Simulation summary

formula	case	functional	remark	result
unpassivated a-Al$_{2}$O$_{3}$ slab without adsorbates	reaction [C6H6N]* + HfCl4 → Cl* + [C6H6N]HfCl3 at a full inhibitor layer of aniline (bound by aniline → C6H6N* + H*; 2.7 per nm²), 1.11 nm² supercell, gas pressure 10 Pa	transition-state theory on rev-vdW-DF2//r²SCAN+rVV10	not checked against measurements; from a constrained structure, not a true saddle; one patch of a glass that a learned potential made; the products lie above the transition state; with estimated vibrations	log10 of the site-normalized net reaction rate in s⁻¹ at 150 °C, with competing channels neglected 2.0; log10 of the site-normalized net reaction rate in s⁻¹ at 250 °C, with competing channels neglected 1.6; log10 of the site-normalized net reaction rate in s⁻¹ at 350 °C, with competing channels neglected 1.1
bare Ru(0001) slab	reaction C4H11OSi* + H2 → SiMe3(OMe) + H* at a full inhibitor layer of methoxytrimethylsilane (bound by SiMe3(OMe) → SiC4H11O* + ½ H2; 2.5 per nm²), surface cell area 1.57 nm²	r²SCAN+rVV10	this method missed its lab check on layers' densities and losses; a barrierless path may exist; a higher saddle may lie on the way; some of the layer's molecules broke further as it was packed	TS energy relative to separated reactants 0.15 eV; highest barrier measured from an on-path minimum 1.19 eV
bare (100) face of TiN	Mo(CO)6 adsorbed on a full inhibitor layer of ethanol (bound by EtOH → C2H5O* + ½ H2; 6.7 per nm²), less one molecule per cell,, surface cell area 1.78 nm²	transition-state theory on r²SCAN+rVV10	not checked against measurements; with estimated vibrations	Arrhenius desorption activation energy of the intact molecule at 250 °C 0.45 eV; log10 of the frequency factor for molecular desorption in s⁻¹ at 250 °C 16.4; log10 of the molecular desorption rate constant in s⁻¹ at 150 °C 11.0; log10 of the molecular desorption rate constant in s⁻¹ at 250 °C 12.1; log10 of the molecular desorption rate constant in s⁻¹ at 350 °C 12.7
bare Cu(100) slab	tricarbonyl(trimethylenemethane)ruthenium adsorbed on a full inhibitor layer of butanethiol (bound by BuSH → C4H9S* + ½ H2; 5.9 per nm²), surface cell area 1.01 nm²	r²SCAN+rVV10	not checked against measurements	E$_{ads}$ of the molecule (negative = bound) -0.38 eV
H/Si(110) (1 H on each first-layer Si)	reaction Si-H* + MoOCl4 → Si-(MoOCl4·H)*, surface cell area 1.25 nm²	HSE06-D3(BJ)//r²SCAN+rVV10	not checked against measurements	reaction energy before product desorption, relative to the separated reactants -0.57 eV
H/Co(0001) (θ = 1 ML, fcc hollows)	reaction MoO2Cl2 → MoO2Cl* + Cl*, surface cell area 0.84 nm²	r²SCAN+rVV10	an unconfirmed saddle	Mo–Cl separation at the saddle point for the bond that breaks 3.66 Å; lower bound on the imaginary frequency of the transition state 35 cm^-1
NiSi(010) without adsorbates, in the Pnma convention that takes b as the shortest axis	reaction Ru(dmbd)(CO)3 → Ru(dmbd)(CO)2* + CO* (Ru(dmbd)(CO)3 = tricarbonyl(2,3-dimethylbutadiene)ruthenium), surface cell area 1.13 nm²	RPBE//r²SCAN+rVV10	r2SCAN+rVV10 missed its lab check on barriers; a lower, reacted state exists; includes a rearrangement of the surface; the slab has a lower form	barrier height measured from the adsorbed state -0.22 eV
a-HfO$_{2}$ with a surface OH coverage of 6.7 per nm²	reaction O-H* + InMe3 → O-InMe2* + CH4 (InMe3 = trimethylindium) at a full inhibitor layer of aniline (bound by aniline + OH* → C6H6N* + H2O; 4.2 per nm²), 1.19 nm² supercell, gas pressure 10 Pa	transition-state theory on HSE06-D3(BJ)//r²SCAN+rVV10	not checked against measurements; one patch of a glass that a learned potential made; with estimated vibrations	log10 of the site-normalized net reaction rate in s⁻¹ at 150 °C, with competing channels neglected -13.9; log10 of the site-normalized net reaction rate in s⁻¹ at 250 °C, with competing channels neglected -11.8; log10 of the site-normalized net reaction rate in s⁻¹ at 350 °C, with competing channels neglected -10.4
bare W(110) slab	reaction [C4H9S]* + MoO2Cl2 → Cl* + [C4H9S]MoO2Cl* at a full inhibitor layer of butanethiol (bound by BuSH → C4H9S* + ½ H2; 6.1 per nm²), surface cell area 1.48 nm²	rev-vdW-DF2//r²SCAN+rVV10	not checked against measurements; the top may be a constrained point on the way into the layer	TS energy relative to separated reactants 1.94 eV
bare Mo(110) slab	reaction Si(NCO)4 → Si(NCO)3* + NCO* at a full inhibitor layer of aniline (bound by aniline → C6H6N* + ½ H2; 2.6 per nm²), less one molecule per cell,, 1.54 nm² supercell, gas pressure 10 Pa	transition-state theory on r²SCAN+rVV10	not checked against measurements; the product can fall back, so it assumes a further step that takes 1 s; with estimated vibrations	log10 of the site-normalized net reaction rate in s⁻¹ at 150 °C, with competing channels neglected 2.4; log10 of the site-normalized net reaction rate in s⁻¹ at 250 °C, with competing channels neglected 1.9; log10 of the site-normalized net reaction rate in s⁻¹ at 350 °C, with competing channels neglected 1.6
Si$_{0.5}$Ge$_{0.5}$(100)-(2×1):H (1 H per dimer atom)	reaction Si-H* + GeCl4 → Si-Cl* + GeHCl3, 1.22 nm² supercell, gas pressure 10 Pa	transition-state theory on HSE06-D3(BJ)//r²SCAN+rVV10	r2SCAN+rVV10 missed its lab check on sticking probabilities; one random arrangement of the alloy; with estimated vibrations	log10 of the site-normalized net reaction rate in s⁻¹ at 150 °C, with competing channels neglected -9.8; log10 of the site-normalized net reaction rate in s⁻¹ at 250 °C, with competing channels neglected -7.8; log10 of the site-normalized net reaction rate in s⁻¹ at 350 °C, with competing channels neglected -6.4; log10 of the site-normalized net reaction rate in s⁻¹ at 450 °C, with competing channels neglected -5.4
a-SiO$_{2}$ with a surface OH coverage of 4.1 per nm²	reaction O-H* + HfCp(NMe2)3 → O-Hf(C5H5)(NMe2)2* + HNMe2 (HfCp(NMe2)3 = (cyclopentadienyl)tris(dimethylamido)hafnium) at a full inhibitor layer of CF3COOH (bound by CF3COOH + OH* → C2O2F3* + H2O; 3.4 per nm²), less one molecule per cell,, 1.45 nm² supercell, gas pressure 10 Pa	transition-state theory on rev-vdW-DF2//r²SCAN+rVV10	not checked against measurements; one patch of a glass that a learned potential made; the slab has a lower form; with estimated vibrations	log10 of the site-normalized net reaction rate in s⁻¹ at 150 °C, with competing channels neglected 3.5; log10 of the site-normalized net reaction rate in s⁻¹ at 250 °C, with competing channels neglected 2.2; log10 of the site-normalized net reaction rate in s⁻¹ at 350 °C, with competing channels neglected 1.3
amorphous Si3N4 with 4.3 NH2 and 4.3 NH per nm², carrying the product of N-H* + Ru(acac)3 → N-Ru(acac)2* + Hacac	H2 adsorbed, surface cell area 2.33 nm²	rev-vdW-DF2//r²SCAN+rVV10	not checked against measurements; one patch of a glass that a learned potential made; the slab has a lower form	E$_{ads}$ of the molecule (negative = bound) -0.09 eV
OH-terminated a-TiO$_{2}$ (4.1 groups/nm²) following O–H* + Mo[NC(CH3)3]2[N(CH3)2]2(g) → O–Mo[NC(CH3)3]2[N(CH3)2]* + HN(CH3)2(g)	H2 adsorbed, surface cell area 1.46 nm²	r²SCAN+rVV10	one patch of a glass that a learned potential made; the precursor's own reaction is doubtful	nearest-neighbor distance from the molecule's H to surface Mo 2.47 Å; net Bader charge of the adsorbed molecule 0.01 e
Ge(100)-(2×1):H with one H per dimer atom	MoO2Cl2 adsorbed, 1.28 nm² supercell, gas pressure 10 Pa	transition-state theory on r²SCAN+rVV10	not checked against measurements	log10(equilibrium coverage) of the molecularly adsorbed species at 250 °C, as a fraction of sites and with reactions neglected -8.8
hydroxylated m-ZrO$_{2}$($\bar{1}$11) with 4.5 × 10¹⁴ bridging OH/cm²	reaction O-H* + HfCl4 → O-HfCl3* + HCl at a full inhibitor layer of (dimethylamino)trimethylsilane (bound by SiMe3(NMe2) + H* → SiC3H9* + C2H7N; 3.0 per nm²), surface cell area 1.33 nm²	HSE06-D3(BJ)//r²SCAN+rVV10	not checked against measurements; from a constrained structure, not a true saddle; the top may be a constrained point on the way into the layer	TS energy relative to separated reactants 0.83 eV; increase in TS energy caused by the inhibitor, relative to the uninhibited surface, each at its best site 3.64 eV